Relaxed structures from a DFT study of SiHI2 adsorbed on Co/Si-terminated CoSi(100) precovered with 1.3 iPr-amd per nm²

They can include metastable forms and reference structures, such as a clean host or a free molecule. Learned potentials proposed many of the starting structures, and made any amorphous part.

A slab (C16Co64H35I2N4Si65), relaxed in rev-vdW-DF2 with the first 64 atoms held:
186
Lattice="12.4992 0 0 0 12.4992 0 0 0 25" pbc="T T F"
Co 0 2.219 6
Co 6.25 2.219 6
Co 3.125 5.344 6
Co 9.374 5.344 6
Co 0 8.469 6
Co 6.25 8.469 6
Co 3.125 11.594 6
Co 9.374 11.594 6
Si 0.983 0 6.055
Si 7.232 0 6.055
Si 4.107 3.125 6.055
Si 10.357 3.125 6.055
Si 0.983 6.25 6.055
Si 7.232 6.25 6.055
Si 4.107 9.374 6.055
Si 10.357 9.374 6.055
Si 4.687 0.58 6.874
Si 10.937 0.58 6.874
Co 2.468 1.562 6.929
Co 8.718 1.562 6.929
Si 1.562 3.704 6.874
Si 7.812 3.704 6.874
Co 5.593 4.687 6.929
Co 11.842 4.687 6.929
Si 4.687 6.829 6.874
Si 10.937 6.829 6.874
Co 2.468 7.812 6.929
Co 8.718 7.812 6.929
Si 1.562 9.954 6.874
Si 7.812 9.954 6.874
Co 5.593 10.937 6.929
Co 11.842 10.937 6.929
Co 4.687 2.468 8.21
Co 10.937 2.468 8.21
Co 1.562 5.593 8.21
Co 7.812 5.593 8.21
Co 4.687 8.718 8.21
Co 10.937 8.718 8.21
Co 1.562 11.842 8.21
Co 7.812 11.842 8.21
Si 0.58 1.562 8.264
Si 6.829 1.562 8.264
Si 3.704 4.687 8.264
Si 9.954 4.687 8.264
Si 0.58 7.812 8.264
Si 6.829 7.812 8.264
Si 3.704 10.937 8.264
Si 9.954 10.937 8.264
Co 5.344 0 9.139
Co 11.594 0 9.139
Si 3.125 0.983 9.084
Si 9.374 0.983 9.084
Co 2.219 3.125 9.139
Co 8.469 3.125 9.139
Si 0 4.107 9.084
Si 6.25 4.107 9.084
Co 5.344 6.25 9.139
Co 11.594 6.25 9.139
Si 3.125 7.232 9.084
Si 9.374 7.232 9.084
Co 2.219 9.374 9.139
Co 8.469 9.374 9.139
Si 0 10.357 9.084
Si 6.25 10.357 9.084
Co 0.011 2.212 10.432
Co 6.255 2.223 10.417
Co 3.14 5.344 10.43
Co 9.386 5.334 10.415
Co 0.015 8.465 10.431
Co 6.258 8.468 10.422
Co 3.141 11.595 10.431
Co 9.392 11.595 10.418
Si 7.229 0.002 10.478
Si 4.107 3.118 10.494
Si 10.365 3.119 10.485
Si 0.994 6.247 10.498
Si 7.229 6.248 10.47
Si 4.104 9.369 10.493
Si 10.364 9.372 10.478
Si 0.997 12.497 10.498
Si 4.707 0.557 11.335
Si 10.96 0.574 11.317
Co 2.499 1.515 11.35
Co 8.715 1.555 11.314
Si 1.582 3.701 11.289
Si 7.822 3.681 11.296
Co 5.599 4.683 11.342
Co 11.859 4.676 11.327
Si 4.703 6.803 11.335
Si 10.953 6.817 11.315
Co 2.489 7.766 11.35
Co 8.727 7.78 11.28
Si 1.575 9.948 11.294
Si 7.818 9.927 11.286
Co 5.595 10.935 11.342
Co 11.853 10.934 11.318
Co 4.722 2.462 12.598
Co 10.988 2.493 12.649
Co 1.635 5.632 12.636
Co 7.843 5.588 12.575
Co 4.702 8.703 12.591
Co 10.954 8.725 12.602
Co 7.845 11.825 12.581
Co 1.629 11.871 12.635
Si 9.937 4.688 12.728
Si 0.593 1.49 12.814
Si 6.835 1.507 12.835
Si 0.565 7.741 12.822
Si 6.829 7.755 12.818
Si 9.964 10.866 12.801
Si 3.733 4.678 12.856
Si 3.728 10.919 12.865
Si 9.403 0.848 13.383
Co 2.195 3.069 13.359
Si 6.347 3.984 13.443
Si 0.126 4.05 13.437
Si 9.422 7.191 13.427
Co 2.174 9.313 13.365
Co 8.439 9.287 13.403
Si 6.326 10.234 13.441
Si 0.081 10.297 13.432
Co 8.529 3.024 13.524
Co 11.545 6.117 13.521
Co 11.551 12.381 13.502
Si 3.303 0.943 13.647
Co 5.402 6.101 13.576
Si 3.301 7.184 13.649
Co 5.388 12.358 13.573
Si 10.372 2.862 14.939
H 8.571 3.303 15.049
H 1.777 2.431 15.157
H 1.758 8.634 15.157
H 7.387 5.815 15.348
H 7.371 12.137 15.383
N 5.379 0.083 15.505
N 3.274 1.056 15.468
N 5.419 6.365 15.494
N 3.308 7.327 15.472
H 3.952 3.653 15.702
H 3.886 9.944 15.726
C 2.416 2.135 16.041
I 10.992 5.709 16.013
C 2.404 8.367 16.043
I 10.856 12.322 16
C 4.337 0.553 16.165
C 6.699 6.008 16.186
C 4.389 6.856 16.162
H 7.416 8.047 16.243
H 6.239 10.096 16.224
C 6.652 12.232 16.211
H 6.224 3.896 16.342
H 7.195 1.809 16.497
C 3.191 3.392 16.451
H 2.486 4.236 16.526
C 3.111 9.665 16.455
H 2.369 10.478 16.486
H 1.009 0.71 16.909
H 1.045 6.88 16.875
C 7.328 7.19 16.929
C 6.649 10.865 16.897
C 6.657 4.694 16.967
C 7.2 0.873 17.075
C 1.405 1.714 17.108
H 0.555 2.413 17.092
C 1.406 7.892 17.099
H 0.533 8.564 17.098
H 7.688 10.583 17.128
H 7.688 4.397 17.215
H 8.347 6.911 17.238
H 8.246 0.648 17.326
H 3.681 3.278 17.431
H 3.57 9.598 17.454
C 4.21 0.491 17.668
C 4.298 6.85 17.668
H 6.778 7.518 17.822
H 6.074 10.831 17.835
H 3.234 0.057 17.916
H 6.082 4.734 17.903
H 6.657 1.036 18.015
H 3.39 6.305 17.96
H 4.264 1.484 18.134
H 1.836 1.743 18.119
H 5.152 6.362 18.131
H 1.833 7.911 18.111
H 4.223 7.865 18.079
H 4.982 12.365 18.113

A slab (C16Co64H35I2N4Si65), relaxed in rev-vdW-DF2 with the first 64 atoms held:
186
Lattice="12.4992 0 0 0 12.4992 0 0 0 25" pbc="T T F"
Co 0 2.219 6
Co 6.25 2.219 6
Co 3.125 5.344 6
Co 9.374 5.344 6
Co 0 8.469 6
Co 6.25 8.469 6
Co 3.125 11.594 6
Co 9.374 11.594 6
Si 0.983 0 6.055
Si 7.232 0 6.055
Si 4.107 3.125 6.055
Si 10.357 3.125 6.055
Si 0.983 6.25 6.055
Si 7.232 6.25 6.055
Si 4.107 9.374 6.055
Si 10.357 9.374 6.055
Si 4.687 0.58 6.874
Si 10.937 0.58 6.874
Co 2.468 1.562 6.929
Co 8.718 1.562 6.929
Si 1.562 3.704 6.874
Si 7.812 3.704 6.874
Co 5.593 4.687 6.929
Co 11.842 4.687 6.929
Si 4.687 6.829 6.874
Si 10.937 6.829 6.874
Co 2.468 7.812 6.929
Co 8.718 7.812 6.929
Si 1.562 9.954 6.874
Si 7.812 9.954 6.874
Co 5.593 10.937 6.929
Co 11.842 10.937 6.929
Co 4.687 2.468 8.21
Co 10.937 2.468 8.21
Co 1.562 5.593 8.21
Co 7.812 5.593 8.21
Co 4.687 8.718 8.21
Co 10.937 8.718 8.21
Co 1.562 11.842 8.21
Co 7.812 11.842 8.21
Si 0.58 1.562 8.264
Si 6.829 1.562 8.264
Si 3.704 4.687 8.264
Si 9.954 4.687 8.264
Si 0.58 7.812 8.264
Si 6.829 7.812 8.264
Si 3.704 10.937 8.264
Si 9.954 10.937 8.264
Co 5.344 0 9.139
Co 11.594 0 9.139
Si 3.125 0.983 9.084
Si 9.374 0.983 9.084
Co 2.219 3.125 9.139
Co 8.469 3.125 9.139
Si 0 4.107 9.084
Si 6.25 4.107 9.084
Co 5.344 6.25 9.139
Co 11.594 6.25 9.139
Si 3.125 7.232 9.084
Si 9.374 7.232 9.084
Co 2.219 9.374 9.139
Co 8.469 9.374 9.139
Si 0 10.357 9.084
Si 6.25 10.357 9.084
Co 0.018 2.228 10.431
Co 6.272 2.22 10.417
Co 3.129 5.333 10.413
Co 9.394 5.349 10.434
Co 0.009 8.469 10.427
Co 6.264 8.46 10.418
Co 3.135 11.595 10.425
Co 9.389 11.598 10.426
Si 0.982 0.005 10.496
Si 7.242 0 10.493
Si 4.115 3.116 10.472
Si 10.363 3.117 10.504
Si 0.976 6.246 10.481
Si 7.243 6.253 10.498
Si 4.108 9.37 10.478
Si 10.353 9.37 10.492
Si 4.69 0.561 11.299
Si 10.963 0.561 11.342
Co 8.755 1.518 11.335
Co 2.471 1.552 11.343
Si 1.578 3.687 11.323
Si 7.832 3.697 11.287
Co 5.616 4.671 11.306
Si 4.702 6.815 11.283
Si 10.955 6.807 11.343
Co 2.466 7.78 11.291
Si 1.576 9.934 11.301
Si 7.807 9.963 11.277
Co 5.597 10.915 11.287
Co 11.843 10.933 11.335
Co 11.844 4.69 11.357
Co 8.733 7.776 11.352
Co 4.745 2.476 12.57
Co 10.976 2.456 12.619
Co 1.593 5.611 12.6
Co 7.867 5.618 12.621
Co 4.713 8.708 12.583
Co 10.949 8.706 12.598
Co 1.608 11.838 12.604
Co 7.867 11.891 12.621
Si 3.712 4.639 12.732
Si 6.855 1.541 12.798
Si 6.818 7.759 12.838
Si 9.972 10.936 12.845
Si 0.609 1.511 12.881
Si 9.981 4.677 12.861
Si 0.555 7.736 12.859
Si 3.729 10.892 12.863
Co 8.414 9.356 13.334
Co 8.473 3.082 13.353
Si 0.103 4 13.449
Si 6.363 4.039 13.449
Si 3.194 7.159 13.406
Co 2.207 9.268 13.412
Si 0.085 10.231 13.418
Si 6.312 10.328 13.413
Co 5.327 12.447 13.405
Si 3.226 0.926 13.47
Co 2.262 3.057 13.525
Co 5.31 6.096 13.49
Si 9.489 7.223 13.601
Co 11.63 12.353 13.574
Si 9.529 0.927 13.654
Co 11.59 6.089 13.657
H 8.085 8.914 15.073
H 7.527 1.557 15.229
H 1.049 12.009 15.337
N 9.29 7.262 15.401
N 11.575 0.002 15.506
N 9.396 0.803 15.485
Si 4.818 5.75 15.568
N 11.271 6.083 15.606
H 0.676 5.361 15.794
H 10.33 9.714 15.781
H 11.729 3.365 15.897
I 3.157 3.67 15.966
C 8.585 8.441 15.972
C 8.133 1.282 16.111
H 7.204 11.824 16.144
C 10.508 0.42 16.175
C 10.174 6.558 16.165
H 12.498 9.964 16.153
C 0.357 12.118 16.185
H 8.839 3.325 16.315
H 0.977 1.661 16.515
C 12.295 5.404 16.453
C 9.557 9.479 16.525
H 6.841 7.29 16.577
I 3.457 7.728 16.625
C 7.304 0.198 16.806
C 11.931 3.962 16.803
H 5.615 5.406 16.804
H 9.014 10.405 16.76
C 8.259 2.591 16.899
C 7.401 8.177 16.9
H 6.714 9.037 16.859
C 0.329 10.744 16.858
H 6.293 0.595 16.989
C 1.001 0.703 17.049
H 7.252 3.01 17.054
H 2.058 0.437 17.203
H 1.353 10.485 17.171
H 0.274 3.503 17.337
H 11.042 3.888 17.445
H 0.318 7.284 17.427
H 10.048 9.131 17.448
H 8.689 6.06 17.604
C 9.757 6.31 17.598
C 10.502 0.52 17.681
C 0.251 6.215 17.675
H 12.181 10.691 17.745
H 7.704 12.363 17.774
H 8.728 2.472 17.886
H 7.703 8.044 17.948
H 0.546 0.835 18.04
H 10.858 1.513 17.993
H 1.261 5.88 17.951
H 9.498 0.381 18.086
H 10.3 5.485 18.052
H 11.156 12.27 18.131
H 9.901 7.197 18.232
H 12.111 6.096 18.558

A slab (C16Co64H35I2N4Si65), relaxed in rev-vdW-DF2 with the first 64 atoms held:
186
Lattice="12.4992 0 0 0 12.4992 0 0 0 25" pbc="T T F"
Co 0 2.219 6
Co 6.25 2.219 6
Co 3.125 5.344 6
Co 9.374 5.344 6
Co 0 8.469 6
Co 6.25 8.469 6
Co 3.125 11.594 6
Co 9.374 11.594 6
Si 0.983 0 6.055
Si 7.232 0 6.055
Si 4.107 3.125 6.055
Si 10.357 3.125 6.055
Si 0.983 6.25 6.055
Si 7.232 6.25 6.055
Si 4.107 9.374 6.055
Si 10.357 9.374 6.055
Si 4.687 0.58 6.874
Si 10.937 0.58 6.874
Co 2.468 1.562 6.929
Co 8.718 1.562 6.929
Si 1.562 3.704 6.874
Si 7.812 3.704 6.874
Co 5.593 4.687 6.929
Co 11.842 4.687 6.929
Si 4.687 6.829 6.874
Si 10.937 6.829 6.874
Co 2.468 7.812 6.929
Co 8.718 7.812 6.929
Si 1.562 9.954 6.874
Si 7.812 9.954 6.874
Co 5.593 10.937 6.929
Co 11.842 10.937 6.929
Co 4.687 2.468 8.21
Co 10.937 2.468 8.21
Co 1.562 5.593 8.21
Co 7.812 5.593 8.21
Co 4.687 8.718 8.21
Co 10.937 8.718 8.21
Co 1.562 11.842 8.21
Co 7.812 11.842 8.21
Si 0.58 1.562 8.264
Si 6.829 1.562 8.264
Si 3.704 4.687 8.264
Si 9.954 4.687 8.264
Si 0.58 7.812 8.264
Si 6.829 7.812 8.264
Si 3.704 10.937 8.264
Si 9.954 10.937 8.264
Co 5.344 0 9.139
Co 11.594 0 9.139
Si 3.125 0.983 9.084
Si 9.374 0.983 9.084
Co 2.219 3.125 9.139
Co 8.469 3.125 9.139
Si 0 4.107 9.084
Si 6.25 4.107 9.084
Co 5.344 6.25 9.139
Co 11.594 6.25 9.139
Si 3.125 7.232 9.084
Si 9.374 7.232 9.084
Co 2.219 9.374 9.139
Co 8.469 9.374 9.139
Si 0 10.357 9.084
Si 6.25 10.357 9.084
Co 0.009 2.211 10.431
Co 6.255 2.223 10.417
Co 3.139 5.345 10.428
Co 9.386 5.333 10.415
Co 0.019 8.469 10.433
Co 6.256 8.467 10.424
Co 3.143 11.596 10.43
Co 9.392 11.595 10.419
Si 7.23 0.002 10.479
Si 4.107 3.12 10.492
Si 10.363 3.117 10.485
Si 7.227 6.247 10.47
Si 0.994 6.251 10.497
Si 4.104 9.365 10.499
Si 10.366 9.372 10.478
Si 0.996 12.496 10.495
Si 4.709 0.559 11.334
Si 10.961 0.571 11.319
Co 2.497 1.516 11.348
Co 8.715 1.554 11.317
Si 1.58 3.702 11.284
Si 7.821 3.68 11.298
Co 5.598 4.684 11.341
Co 11.857 4.675 11.324
Si 4.695 6.802 11.339
Si 10.958 6.818 11.313
Co 8.729 7.779 11.277
Si 1.583 9.945 11.301
Si 7.818 9.928 11.285
Co 5.595 10.934 11.342
Co 11.854 10.931 11.321
Co 2.487 7.771 11.35
Co 4.721 2.464 12.596
Co 1.631 5.632 12.629
Co 7.841 5.588 12.573
Co 4.698 8.694 12.606
Co 10.961 8.724 12.601
Co 7.843 11.823 12.584
Co 1.628 11.869 12.624
Co 10.986 2.488 12.651
Si 9.937 4.687 12.729
Si 0.593 1.488 12.815
Si 6.833 1.507 12.842
Si 0.582 7.75 12.842
Si 6.827 7.756 12.802
Si 9.964 10.863 12.803
Si 3.729 4.682 12.855
Si 3.733 10.924 12.856
Si 9.401 0.846 13.385
Co 2.193 3.072 13.354
Si 0.124 4.05 13.429
Si 6.341 3.989 13.445
Si 9.429 7.187 13.415
Co 2.204 9.327 13.387
Co 8.439 9.283 13.399
Si 6.322 10.231 13.441
Si 0.093 10.291 13.432
Co 8.526 3.025 13.528
Co 11.55 6.117 13.514
Co 11.553 12.374 13.507
Si 3.293 0.946 13.633
Co 5.393 6.11 13.569
Co 5.383 12.36 13.574
Si 3.269 7.166 13.682
Si 10.366 2.855 14.94
H 1.827 2.521 15.126
H 8.558 3.296 15.055
H 7.4 5.841 15.268
H 2.581 9.749 15.322
N 3.244 1.055 15.45
H 7.318 12.059 15.424
N 5.338 0.062 15.509
N 5.444 6.413 15.474
N 3.232 7.126 15.532
H 1.248 7.619 15.468
H 4.095 3.584 15.692
H 7.5 8.158 15.916
C 2.449 2.185 16.012
I 11.075 5.692 16.012
I 10.841 12.334 16.004
C 6.767 6.132 16.12
C 4.287 0.524 16.158
C 4.405 6.849 16.172
C 2.066 7.785 16.191
C 6.585 12.171 16.237
C 2.268 9.299 16.298
H 6.027 10.069 16.252
C 3.302 3.387 16.428
H 7.191 1.73 16.537
H 6.316 4.045 16.505
H 2.662 4.282 16.478
H 1.337 9.799 16.606
C 7.466 7.371 16.688
H 0.922 0.867 16.838
H 8.507 7.104 16.928
C 6.517 10.801 16.915
C 6.762 4.903 17.033
H 3.068 9.567 17.01
C 7.142 0.796 17.117
C 1.397 1.83 17.063
H 0.607 2.599 17.053
H 7.542 10.445 17.105
H 7.804 4.639 17.273
H 8.17 0.535 17.409
H 3.763 3.248 17.419
H 1.546 6.1 17.495
C 1.541 7.198 17.508
H 0.492 7.512 17.609
H 7.011 7.801 17.589
C 4.115 0.425 17.655
C 4.466 7.016 17.669
H 5.981 10.799 17.875
H 3.136 12.468 17.857
H 6.568 0.981 18.034
H 6.218 5.039 17.978
H 4.115 8.01 17.97
H 4.13 1.408 18.143
H 1.817 1.803 18.078
H 5.474 6.886 18.051
H 4.883 12.307 18.116
H 3.824 6.269 18.154
H 2.075 7.556 18.396
